Computed values

| compound | symmetry | functional | N(E) within ~0.4 eV of EF [states/eV per atom] |
|---|---|---|---|
| orthorhombic W₆Se₃S | Amm2 | r2SCAN+rVV10 | 0.758 |